Calculated properties

1. amorphous Si3N4 with 4.3 NH2 and 4.3 NH per nm², reaction N-H* + MoO2Cl2 → N-MoO2Cl* + HCl at a full inhibitor layer of CF3COOH (bound by CF3COOH + NH2* → C2O2F3* + NH3; 3.4 per nm²), 1.16 nm² cell, gas at 10 Pa: transition-state theory on ωB97M-V//r²SCAN+rVV10 (remark: not checked against measurements; its edge-sharing tetrahedra may be unusually reactive; one patch of a glass that a learned potential made; the slab has a lower form; with estimated vibrations) log10 of the site-normalized net reaction rate in s⁻¹ at 250 °C, with competing channels neglected -6.3, log10 of the site-normalized net reaction rate in s⁻¹ at 400 °C, with competing channels neglected -5.0, log10 of the site-normalized net reaction rate in s⁻¹ at 550 °C, with competing channels neglected -4.2
2. model SiOCH: methylated a-SiO2, 2.8 Si-CH3 nm⁻², 1.4 OH nm⁻², reaction [C2H3O2]* + Ru(dmpd)2 → dmpd* + [C2H3O2]Ru(dmpd) (Ru(dmpd)2 = bis(2,4-dimethylpentadienyl)ruthenium) at a full inhibitor layer of acetic acid (bound by AcOH + OH* → C2H3O2* + H2O; 0.7 per nm²), 1.45 nm² periodic slab, gas held at 10 Pa: transition-state theory on optB88-vdW//r²SCAN+rVV10 (remark: not checked against measurements; a higher saddle may lie on the way; a spectator ligand has slipped on or left its metal; from a constrained structure, not a true saddle; one patch of a glass that a learned potential made; the by-product is still bonded; the slab may have a lower form; with estimated vibrations) log10 of the site-normalized net reaction rate in s⁻¹ at 150 °C, with competing channels neglected -33.7, log10 of the site-normalized net reaction rate in s⁻¹ at 250 °C, with competing channels neglected -27.4, log10 of the site-normalized net reaction rate in s⁻¹ at 350 °C, with competing channels neglected -23.1
3. bare Ru(0001) slab, reaction HfCl4 → HfCl3* + Cl* at a full inhibitor layer of C6H6 (bound by C6H6 → C6H6*; 2.5 per nm²), 1.57 nm² periodic slab, gas held at 10 Pa: transition-state theory on optB88-vdW//r²SCAN+rVV10 (remark: not checked against measurements; the inhibitors move aside, over an unknown barrier; the product can fall back, so it assumes a further step that takes 1 s; with estimated vibrations) log10 of the site-normalized net reaction rate in s⁻¹ at 150 °C, with competing channels neglected -14.5, log10 of the site-normalized net reaction rate in s⁻¹ at 250 °C, with competing channels neglected -14.3, log10 of the site-normalized net reaction rate in s⁻¹ at 350 °C, with competing channels neglected -14.1